DFT results

r2SCAN gives diffusion of interstitial Li in titanium silicide (TiSi₂) (Cmcm) (axes a < c < b) a Li magnetic moment at the saddle point of 0 μ_B, a V_rel (saddle point) of 18.1 Å³, a d_min(Li-Si) at the TS of 2.15 Å and a d_min(Li-Ti) at the TS of 2.49 Å.